DFT results

* bare C54-phase TiSi₂(001), reaction C4H7O* + H2O → butanal + OH* at a full inhibitor layer of butanal (bound by butanal → C4H7O* + H*; 3.8 per nm²), 1.57 nm² cell, gas at 10 Pa: transition-state theory on r²SCAN+rVV10 (remark: this method missed its lab check on layers' densities and losses; the loss may only thin the layer; the saddle covers only part of the step; the slab has a lower form) log₁₀ of the net reaction rate per surface site (s⁻¹) at 150 °C, side reactions ignored -3.4, log₁₀ of the net reaction rate per surface site (s⁻¹) at 250 °C, side reactions ignored 0.6, log₁₀ of the net reaction rate per surface site (s⁻¹) at 350 °C, side reactions ignored 3.2, log₁₀ of the net reaction rate per surface site (s⁻¹) at 450 °C, side reactions ignored 3.7
* amorphous HfO₂ surface bearing 6.7 OH groups per nm², Hf(NO3)4 adsorbed on a full inhibitor layer of (dimethylamino)trimethylsilane (bound by SiMe3(NMe2) + H* → SiC3H9* + C2H7N; 2.5 per nm²), less one molecule per cell,, 1.19 nm² cell: r²SCAN+rVV10 (remark: not checked against measurements; one patch of a glass that a learned potential made) energy change on adsorption of the intact molecule (negative if bound) -2.27 eV
* SiOCH, modeled as methylated amorphous SiO₂ with 2.8 Si-CH₃ and 1.4 OH per nm², reaction [C7H18NO2Si]* + Ru(tmm)(CO)3 → [C7H18NO2Si]Ru(tmm)(CO)2* + CO (Ru(tmm)(CO)3 = tricarbonyl(trimethylenemethane)ruthenium) at a full inhibitor layer of (3-aminopropyl)triethoxysilane (bound by APTES + H* → SiC7H18NO2* + C2H6O; 0.7 per nm²), 1.45 nm² cell: ωB97M-V//r²SCAN+rVV10 (remark: not checked against measurements; an unconfirmed saddle; one patch of a glass that a learned potential made; the slab may have a lower form) ETS − E(separated reactants) 1.14 eV, reaction barrier from the adsorbed state 1.85 eV
* bare Ru(0001), reaction Ru(acac)3 → C15H20O6Ru* + H* (by C-H scission; Ru(acac)3 = tris(acetylacetonato)ruthenium) at a full inhibitor layer of acetic acid (bound by AcOH → C2H3O2* + ½ H2; 7.6 per nm²), 1.57 nm² cell, gas at 10 Pa: transition-state theory on optB88-vdW//r²SCAN+rVV10 (remark: not checked against measurements; a higher saddle may lie on the way; the inhibitors move aside, over an unknown barrier; with estimated vibrations) Arrhenius Ea of the reaction from the adsorbed state at 250 °C 2.58 eV, log10 k_fwd (k_fwd in s⁻¹, adsorbed reactant) at 250 °C -15.8, log10 of the reactive sticking coefficient at 250 °C -28.0
* Ge(100)-(2×1), with one H on each dimer atom, reaction Ge-H* + B2H6 → Ge-B2H5* + H2, 1.28 nm² cell, gas at 10 Pa: transition-state theory on HSE06-D3(BJ)//r²SCAN+rVV10 (remark: r2SCAN+rVV10 missed its lab check on sticking probabilities; a higher saddle may lie on the way; other bonds change too; the saddle may be that of another motion) log₁₀ of the net reaction rate per surface site (s⁻¹) at 150 °C, side reactions ignored -10.6, log₁₀ of the net reaction rate per surface site (s⁻¹) at 250 °C, side reactions ignored -8.2, log₁₀ of the net reaction rate per surface site (s⁻¹) at 350 °C, side reactions ignored -6.6, log₁₀ of the net reaction rate per surface site (s⁻¹) at 450 °C, side reactions ignored -5.4
* Cu(111) (clean surface), reaction HfCl4 → HfCl3* + Cl* at a full inhibitor layer of p-toluidine (bound by toluidine → C7H8N* + ½ H2; 4.0 per nm²), 1.48 nm² cell, gas at 10 Pa: transition-state theory on optB88-vdW//r²SCAN+rVV10 (remark: not checked against measurements; from a constrained structure, not a true saddle; the inhibitors move aside, over an unknown barrier; the product can fall back, so it assumes a further step that takes 1 s; the top may be a constrained point on the way into the layer; with estimated vibrations) log₁₀ of the net reaction rate per surface site (s⁻¹) at 150 °C, side reactions ignored -10.8, log₁₀ of the net reaction rate per surface site (s⁻¹) at 250 °C, side reactions ignored -11.1, log₁₀ of the net reaction rate per surface site (s⁻¹) at 350 °C, side reactions ignored -11.2
* hydroxylated monoclinic ZrO2(-111), with 4.5 bridging OH per nm², carrying the product of O-H* + Ru(dmpd)2 → O-Ru(dmpd)* + Hdmpd, reaction Ru(dmpd)* + H2 → RuH* + Hdmpd, 1.33 nm² cell: r²SCAN+rVV10 (remark: not checked against measurements; a structure isn't fully relaxed; the precursor's own reaction is doubtful) reaction energy between isolated reactants and isolated products 3.31 eV, energy of desorption of the volatile product 3.21 eV
* OH-terminated amorphous Al₂O₃ (7.2 OH per nm²) carrying O-Ru(C₅H₅)* formed via O-H* + RuCp2 → O-Ru(C₅H₅)* + CpH, reaction Ru(C5H5)* + H2 → RuH* + CpH, 1.11 nm² cell, gas at 10 Pa: transition-state theory on r²SCAN+rVV10 (remark: not checked against measurements; a bond of the adsorbed molecule is much longer than in the gas; a lower path may exist; one patch of a glass that a learned potential made; the slab has a lower form; with estimated vibrations) log10 of the prefactor of the reaction from the adsorbed state in s⁻¹ at 250 °C 13.2, log10 k_fwd (k_fwd in s⁻¹, adsorbed reactant) at 250 °C 0.6